Formula	Symmetry	System	Functional	Shortest Cs–neighbor distance in the first coordination shell [Å]	Distance from cesium to the furthest atom in its first coordination sphere [Å]
CsBiF$_{6}$ (cesium hexafluorobismuthate)	R-3	sheared by +5.4% between the [1-100] and [0001] axes	DFT (PBE)	3.165	3.466